Calculated properties

Formula	Space group	Method	Largest atomic moment [μB]	Magnetisation [T]	Lead of parallel spins over the best other order [meV per magnetic atom]
K3NiO2	I4/mmm	r²SCAN	0.80	0.00	-1